Computed values

| crystal | symmetry | case | method | remark | result |
|---|---|---|---|---|---|
| copper gold oxide CuAuO2 | I4_122 | lead-for-gold substitution, 1 in every 8 substituted | r2SCAN | - | mean density of states in a window of roughly ±0.4 eV centred on EF 0.437 states/eV per atom |
| tantalum titanium carbide Ta3TiC4 | I4/mmm | hafnium-for-titanium substitution, 1 in every 4 substituted | mBEEF | - | mean density of states in a window of roughly ±0.4 eV centred on EF 0.298 states/eV per atom |
| TiMoAl4 | I-4m2 | neutral Al vacancy (next to 8 Al and 4 Mo), 48-atom cell | LDA | - | mean density of states in a window of roughly ±0.4 eV centred on EF 0.634 states/eV per atom |
| Y-Pt-Zn compound Y5PtZn4 | P4/mmm | (101) slab, 6.9 Å thin film | HSE06 | doubtful: it includes the strain energy of another functional's geometry | surface energy γ 1.25 J/m² |
| CrOCl | Pmmn | ultrathin sheet, 1 layer thick | r2SCAN | - | maximum spin magnetic moment on a single atom 2.911 Bohr magnetons |
| lanthanum tin oxide LaSnO | P4/nmm | - | HSE06 | - | mean density of states in a window of roughly ±0.4 eV centred on EF 0.193 states/eV per atom |
| TiSn3S8 | R-3m | neutral Sn interstitial, 24-atom cell | r2SCAN | - | largest displacement magnitude among host-lattice atoms 0.265 angstrom |
| SnGeSiO6(11-20) surface | P312 | 4.8 Å thin film | HSE06 | - | calculated lowest direct band-gap energy E_dir 3.412 eV |
| Ti-Rh compound TiRh5 | Cmmm | zirconium-for-titanium substitution, 1 in every 6 substituted | vdW-DF | doubtful: it includes the strain energy of another functional's geometry | ΔE_sub -0.10 eV |
| calcium zinc silicide Ca3Zn2Si4 | C2/m | (001) slab, 16.2 Å thin film | HSE06 | - | calculated bandgap energy 0.00 eV |
| HfPtNi4 | F-43m | Au substituting for Ni, 1 in 16 | PBEsol | - | lattice parameter along the a axis 6.733 angstrom; mean dopant-site bond length (CN = 6) 2.462 angstrom; change in average atomic volume 2.652 % |
| strontium ruthenium hydride Sr2RuH6 | Fm-3m | - | GLLB-SC | - | calculated bandgap energy 4.41 eV |
| Co-Pd-Au-Sn compound CoPdAu2Sn4 | C2/m | (010) slab, 4.1 Å thin film | r2SCAN | - | surface energy γ 0.84 J/m² |
| LaAg2Zn | R-3m | neutral Zn-on-La antisite, 32-atom cell, from the pure elements | HSE06 | doubtful: it includes the strain energy of another functional's geometry | energy of formation 1.73 eV |
| scandium indium zinc selenide ScInZnSe3 | Cmcm | (110) slab, 7.5 Å thin film | PET-OMat-S (machine-learned potential) | - | surface energy γ 0.32 J/m² |
| scandium cobalt silicide Sc2Co3Si | P6_3/mmc | indium-for-silicon substitution, 1 in every 6 substituted | r2SCAN | - | mean density of states in a window of roughly ±0.4 eV centred on EF 0.968 states/eV per atom |
| ruthenium cobalt gallium germanide RuCoGaGe | F-43m | (110) slab, 4.2 Å thin film | PBEsol | doubtful | net spin moment 0.26 μ_B/atom |
| Sn5S6Se4 | Cm | In substituting for Sn (next to 6 S), 1 in 10 | r2SCAN+D3(BJ) | doubtful | unit cell dimension c 14.32 angstrom |
| strontium nickel silicide SrNiSi3 | I4mm | (100) slab, 12.4 Å thin film | LDA | doubtful: it includes the strain energy of another functional's geometry | surface energy γ 1.14 J/m² |
| Mg-Ce-Ni compound Mg2CeNi9 | R-3m | iron-for-nickel substitution (site 1 of 3), 1 in every 36 substituted | r2SCAN | doubtful | net spin magnetic moment per cell 12.71 Bohr magnetons |
| lutetium palladium arsenide LuPdAs | P31m | neutral hydrogen at an interstitial site, 27 atoms per supercell | PBEsol | - | largest displacement magnitude among host-lattice atoms 0.270 angstrom |
| magnesium platinum phosphide Mg2Pt5P2 | P4/mmm | - | LAK | - | formation energy from the elements -0.69 eV per atom |
| barium platinum arsenide Ba2Pt8As | Cm | neutral arsenic-on-platinum antisite defect (next to 1 As), pure-element reservoirs, 33-atom supercell | r2SCAN | - | energy of formation -0.08 eV |
| barium cadmium antimonide Ba2Cd2Sb3 | C2/m | silver-for-cadmium substitution (site 1 of 2), with 25% silver | r2SCAN+D3(BJ)-ATM | - | calculated energy gap between occupied and unoccupied states 0.000 eV |